DFT results

Q: What does B3LYP-D4/C-PCM give for the first activated complex in the rupture of the Ge-O bond of the GeO$_{2}$ model cluster GeCl$_{2}$(OH)-OGeH$_{3}$ by the combined action of HF and H$_{3}$O⁺ in aqueous medium (3 further explicit waters, etchant at 1 mol/L, its parts already together, associative path; at this point: Ge-F forms and H transfer)?
A: The d(Ge–O) for the bond to the leaving group is 1.768 Å, the absolute value of the imaginary frequency is 193 cm⁻¹, the incipient Ge–F bond length is 2.375 Å and the angle between the incoming and leaving groups at the reaction center is 81 deg.

Q: What does PBEsol on r2SCAN+rVV10 geometries give for a freestanding (101)-oriented tetragonal HfO$_{2}$ (P42/nmc) thin film with a thickness of 6 cation layers (indexed on a 3.6 × 3.6 × 5.2 Å cell, bare, doped with 1 La for Hf and 1 F for O per 45 Å² cell, dopants in the second cation layer) (remark: not checked against measurements; the doped film is only metastable)?
A: The solution energy (taking up hexagonal La2O3 and HF and giving off monoclinic HfO2 and H2O) is -1.147 eV per La and the change in vacuum-level offset upon doping (face nearer the dopants minus far face) is 0.36 eV.

Q: What does RPA@PBEsol//r2SCAN+rVV10 give for AlMe3 adsorbed on bare Ru(0001) (coverage 0.99 per nm², intact) (remark: not checked against measurements; counts from the monomer, though the vapour can be largely dimers; at best metastable, as a reacted form is lower in r2SCAN+rVV10)?
A: The binding energy to the surface (negative if bound) is -1.56 eV.

Q: What does r2SCAN give for an O atom (bonded to 1 Ga and 2 Zn; 3.32 Å from the defect) at an O vacancy holding one H (charge -1; as H on metal; the missing O was bonded to 4 Zn; nearest metals Zn at 1.6 Å, Zn at 1.8 Å, Zn at 1.9 Å, Zn at 2.1 Å and Zn at 2.9 Å) in amorphous oxide of Ga and Zn in the atomic ratio 1:2 (remark: such values missed their lab check; a learned potential made the glass; it may ionize in a larger cell; metals trap two of the electrons, and in HSE06 such forms are almost never as stable as charge +1)?
A: The C_Q(¹⁷O) is 5.47 MHz and the electric-field-gradient (EFG) asymmetry η is 0.77.